Computed values

compound	space group	case	theory	remark	work function [eV]
Hf4O	Fdd2	(010)-oriented surface, 13.9 Å thick layer	HSE06 hybrid DFT	-	3.38
InRh4Sn6	I-42m	(001)-oriented surface, 9.7 Å thick layer	WC	-	4.46
In3Ru	P4_2/mnm	(100)-oriented surface, 7.0 Å thick layer	r2SCAN+rVV10	doubtful	4.12
MnRh3Sc2	Cmmm	(010)-oriented surface, 19.7 Å thick layer	r2SCAN meta-GGA	-	4.02
GaIn2Mg5	I4/mmm	(100)-oriented surface, 11.1 Å thick layer	HSE06 hybrid DFT	-	3.83
Ti2Si	P63/mmc	(10-10) surface, 7.6 Å film	r2SCAN meta-GGA	-	4.10
alpha-ZrSi	Pnma	(110) surface, 6.6 Å film	r2SCAN+SOC	-	3.93
Au3In2Pd	C2/m	(100)-oriented surface, 17.8 Å thick layer	DFT-LDA	-	4.48
La6GeTe5	C2/m	(010) surface, 6.7 Å film	HSE06 hybrid DFT	-	2.79
Co5Ir	Cm	(010)-oriented surface, 5.1 Å thick layer	r2SCAN meta-GGA	-	4.61
PtSiZr	P6_3mc	(10-10)-oriented surface, 14.6 Å thick layer	r2SCAN meta-GGA	-	4.91
MoNb3W2	P4mm	(110)-oriented surface, 9.0 Å thick layer	BEEF-vdW	-	4.65
MoTa2W4	Cm	(010)-oriented surface, 4.5 Å thick layer	r2SCAN+SOC	-	4.63
BaCa6	R-3	(10-10)-oriented surface, 9.5 Å thick layer	MS-PBEl	-	2.60
MgZnIn	P-6m2	(11-20) surface, 11.6 Å film	DFT (PBEsol)	-	4.13
IrNi5	C2/m	(100) surface, 15.0 Å film	HSE06 hybrid DFT	doubtful: the cells may be in different spin or electronic states, so their differences needn't come from the stated change	4.14
PPd3Pt	C2/m	(100)-oriented surface, 10.9 Å thick layer	r2SCAN meta-GGA	-	4.71
B2CRh2Y	I4/mmm	(100)-oriented surface, 5.6 Å thick layer	r2SCAN meta-GGA	-	4.24
Co3Ir2	I4/mmm	(110)-oriented surface, 3.7 Å thick layer	r2SCAN meta-GGA	doubtful	5.04
Al5Co2NiRu2	-	slab cut parallel to the (11-20) plane, ~8 Å thick, indexed on the ordered crystal's axes, outermost Al replaced by Si	HISS	doubtful	4.91
AgCuLa2	-	slab cut parallel to the (110) plane, around 8 Å in thickness	optB88-vdW	-	2.49
MoSe4Ta	-	neutral molybdenum-on-tantalum antisite defect in a sheet, 36-atom supercell	r2SCAN+SOC	-	5.58
Ca2CuFeO3S	-	slab cut parallel to the (100) plane, approximately 8 Å thick, with Mn on the outermost Fe sites	optPBE-vdW	-	3.81
GeIr2LaSi	I4mm	(100)-oriented surface, 16.5 Å thick layer	DFT (PBEsol)	-	4.23